| Crystal | Space group | Case | Theory | Remark | Computed band-gap energy [eV] |
|---|---|---|---|---|---|
| K8Sb2O9 | C2/m | - | r²SCAN | - | 1.1 |
| WTeSe | P-3m1 | - | HSE | - | 1.1 |
| BeMoO4 | I-4 | - | DD-r2SCANH with spin-orbit coupling | - | 7.9 |
| HfOS (hafnium oxysulfide) | P213 | - | DD-r2SCANH with spin-orbit coupling | - | 4.2 |
| CuAsO4 | C2/c | - | DD-r2SCANH with spin-orbit coupling | - | 3.2 |
| BiCl3 | Cmc21 | - | HSE06+D3 | - | 3.9 |
| CaCuN | P42/mmc | - | HSE | - | 1.4 |
| Ba2CuSi | Pmmn | - | r²SCAN | - | 0.0 |
| Sc2Ru | I4/mcm | non-spin-polarized | GGA-PBE | - | 0.0 |
| LiTl3Cl6 | P21/c | - | r2SCAN+rVV10 | - | 1.9 |
| KPrO2 | R-3m | - | HSE | 4f levels left out | 5.1 |
| Th2COF2 | P2/m | - | r2SCAN+rVV10 | - | 1.8 |